DFT results

amorphous InGaZnO4 (cooled at 270 K/ps), O atom (bonded to 2 Ga and 1 Zn; 2.39 Å from the defect) at interstitial H (charge -1; as H on metal; nearest metals Ga at 1.8 Å, Zn at 1.8 Å, Zn at 2.0 Å, Ga at 2.7 Å and In at 3.5 Å)
functional: LAK on r2SCAN geometries
remark: such values missed their lab check; a learned potential made the glass; usually not the lowest form at this charge
quadrupole coupling C_Q of ¹⁷O: 4.04 MHz